First-principles data

We ran EV93 on LaSeCl in Pnma and found that its computed bandgap is 1.7 eV.